Computed values

We ran DFT (r2SCAN) on the (100) surface of monoclinic Cs₃InO₃ (space group P2₁/c, no. 14) (remark: on (100), next to Cs and O) and found that its r²SCAN barrier height ΔE‡ for dissociating adsorbed H₂ is 0.01 eV, its energy of dissociatively adsorbed H₂ with adjacent fragments, using the r²SCAN functional is -0.44 eV and its transition-state energy E_TS for dissociative adsorption of H₂ (r²SCAN) is -0.15 eV.

When tetragonal Na₅In₄I₉ (space group I4/mmm, no. 139) is calculated with r²SCAN+rVV10, the cell volume per atom is 36.8 Å³ per atom.

We ran DFT (r2SCAN) on orthorhombic Ti₃TaN₅ (space group Cmmm, no. 65) and found that its E_form is -1.59 eV per atom.

When the (001) surface of tetragonal K₁₆Hg₅Te₈ (space group P4/mmm, no. 123) is calculated with DFT (r2SCAN) (remark: may be polar), the surface energy γ is 0.74 J m⁻².

We ran DFT (r2SCAN) on Li2MgTi3O8 (space group P63mc) and found that its magnetic moment per atom is 0.00 Bohr magnetons per atom.

We ran DFT (r2SCAN) on trigonal Zr₃₆In₁₈N₁₉ (space group P3m1, no. 156) and found that its theoretical density is 7.37 g/cc, its energy relative to the most stable decomposition products is 44 meV/atom, its cohesive energy is 5.85 eV per atom and its total density of states (TDOS) at E_F is 0.37 per eV per atom.

When a neutral vacancy on the iron sublattice in cubic Fe₂MnSi (space group Fm3̄m, no. 225) (Fe-rich conditions) is calculated with DFT (r2SCAN), the defect formation enthalpy ΔH_f is 0.80 eV.

We ran DFT (r2SCAN) on trigonal TmCuZn₂O₄ (space group P3̄m1, no. 164) and found that its shear elastic modulus is 42 GPa and its Young's modulus (Y) is 115 GPa.

We ran r²SCAN+U on γ-lithium iron(III) oxide and found that its cell volume per atom is 8.9 Å³ per atom.

We ran DFT (r2SCAN) on tetragonal diiron boride (space group I4/mcm, no. 140) and found that its theoretical density is 7.41 g/cc, its energy relative to the most stable decomposition products is -28 meV/atom, its cohesive energy is 5.41 eV per atom and its total density of states (TDOS) at E_F is 0.51 per eV per atom. Measurements on it find a density of 7.3 g/cm³ (298 K).

When the (001) surface of orthorhombic NiAl₃Si₂O₁₀ (space group Pca2₁, no. 29) is calculated with the study of adsorption in HSE06 (starting from r²SCAN's structures) (remark: on one of two sides that nearly tie), the H adsorption energy (HSE06) is -2.03 eV.

We ran DFT (r2SCAN) on Sn7Nb4O24 (space group C2/m) and found that its E_form is -2.23 eV per atom.

We ran DFT (r2SCAN) on monoclinic Ba₅In₃HfTa₃O₁₈ (space group C2/m, no. 12) and found that its computed band gap is 3.19 eV.

We ran DFT (r2SCAN) on Cu16Ta3Nb12WO48 (space group P2) and found that its E_form is -2.13 eV per atom.

We ran r²SCAN+U on Sm2MnRhO6 (space group P-1) (remark: 4f levels left out) and found that its computed band gap is 0.70 eV.

We ran DFT (r2SCAN) on trigonal ScZr₃C₂ (space group P3̄m1, no. 164) and found that its theoretical density is 5.45 g/cc, its energy relative to the most stable decomposition products is 36 meV/atom, its cohesive energy is 6.76 eV per atom and its total density of states (TDOS) at E_F is 0.36 per eV per atom.